compound & system & functional & remark & energy of the final state relative to the neutral passivated site alone and H2 in the gas [eV] \\
\hline
near-interface N dangling bond with mixed back bonds (two Si, one Al) for Si$_{3}$N$_{4}$ on polar-oriented Al$_{0.25}$Ga$_{0.75}$N & 1.2 Å into the amorphous Si3N4 from interface 1, the metal face, (0001), of Al0.25Ga0.75N against Si3N4, total charge 0, reaction: N-H + H′2 → N-H′ + HH′ & HSE06 & one path at one site in one model; an end point may not be fully relaxed; the path dips below its end; not checked against measurements & 1.26 \\